DFT results

| Formula | Functional | Density of states within about 0.4 eV of the Fermi level [states/eV per atom] |
|---|---|---|
| C40 vanadium disilicide | TPSS | 0.460 |